Calculations on orthorhombic Co3Ni3GeSi5 (space group Pmm2, #25) with revTPSS (remark: doubtful: it includes the strain energy of another functional's geometry) yield a formation energy of -0.5 eV/atom. With OFR2, we obtain for LaOH (space group F-43m) (remark: doubtful: it includes the strain energy of another functional's geometry) a formation energy of -2.3 eV/atom. With PBEsol, we obtain for orthorhombic Sr4Ag (space group Fdd2, #43) a formation energy of -0.1 eV/atom. Calculations on tetragonal RhAg2Zn5 (space group I4/mmm, #139) with LDA (remark: doubtful: it includes the strain energy of another functional's geometry) yield a formation energy of -0.2 eV/atom.